r²SCAN+rVV10 gives Cd3AsI2Cl (Pm) a principal component of the electric field gradient at the arsenic site of -2.78 ×10²¹ V/m², an electric field gradient asymmetry η at the arsenic nucleus of 0.77, a modulus of the arsenic nuclear quadrupole coupling e²Qq/h of 20.9 MHz, a frequency of the uppermost As NQR line of 11.4 MHz, a principal component of the electric field gradient at the chlorine site of -8.79 ×10²¹ V/m² and an electric field gradient asymmetry η at the chlorine nucleus of 0.24.

DFT-r2SCAN predicts that Sc4GaSe2S (P2/m) has a principal component of the electric field gradient at the gallium site of 3.50 ×10²¹ V/m², an electric field gradient asymmetry η at the gallium nucleus of 0.17, a modulus of the gallium nuclear quadrupole coupling e²Qq/h of 14.5 MHz, a frequency of the uppermost Ga NQR line of 7.28 MHz, a principal component of the electric field gradient at the sulfur site of -0.79 ×10²¹ V/m² and an electric field gradient asymmetry η at the sulfur nucleus of 0.38.

DFT-r2SCAN predicts that Ba6NiAg3 (P21/c) has a principal component of the electric field gradient at the nickel site of -1.37 ×10²¹ V/m², an electric field gradient asymmetry η at the nickel nucleus of 0.58, a modulus of the nickel nuclear quadrupole coupling e²Qq/h of 5.38 MHz and a frequency of the uppermost Ni NQR line of 2.84 MHz.

r²SCAN+U+rVV10 gives CsYCo2Br8 (C2/m) a principal component of the electric field gradient at the cobalt site of 0.97 ×10²¹ V/m², an electric field gradient asymmetry η at the cobalt nucleus of 0.20, a modulus of the cobalt nuclear quadrupole coupling e²Qq/h of 9.88 MHz and a frequency of the uppermost Co NQR line of 2.11 MHz.

DFT-r2SCAN gives AgMnS2 (P63/mmc) a principal component of the electric field gradient at the sulfur site of 1.62 ×10²¹ V/m², an electric field gradient asymmetry η at the sulfur nucleus of 0.00, a modulus of the sulfur nuclear quadrupole coupling e²Qq/h of 2.72 MHz and a frequency of the uppermost S NQR line of 1.36 MHz.

DFT-r2SCAN predicts that Sr5Pd (Pmma) has a principal component of the electric field gradient at the palladium site of 3.52 ×10²¹ V/m², an electric field gradient asymmetry η at the palladium nucleus of 0.13, a modulus of the palladium nuclear quadrupole coupling e²Qq/h of 56.2 MHz and a frequency of the uppermost Pd NQR line of 16.8 MHz.

DFT-r2SCAN predicts that ZrTi12Sn3 (Pmmm) has a principal component of the electric field gradient at the zirconium site of 3.95 ×10²¹ V/m², an electric field gradient asymmetry η at the zirconium nucleus of 0.94, a modulus of the zirconium nuclear quadrupole coupling e²Qq/h of 16.8 MHz and a frequency of the uppermost Zr NQR line of 4.49 MHz.

r²SCAN+rVV10 gives RbPa2Br11 (I4/mcm) a principal component of the electric field gradient at the rubidium site of 1.03 ×10²¹ V/m², an electric field gradient asymmetry η at the rubidium nucleus of 0.01, a modulus of the rubidium nuclear quadrupole coupling e²Qq/h of 3.32 MHz, a frequency of the uppermost Rb NQR line of 1.66 MHz, a principal component of the electric field gradient at the protactinium site of 17.6 ×10²¹ V/m² and an electric field gradient asymmetry η at the protactinium nucleus of 0.16.